Calculated properties

AgCsSe (#129)
functional: HSE06
computed smallest direct gap: 1.67 eV